compound, symmetry, system, functional, cell volume per atom [Å³/atom]
hexagonal LaNi2Zn, "P6_3/mmc, #194", (0001) in-plane biaxial strain of -1.2%, GGA-PBEsol, 15.5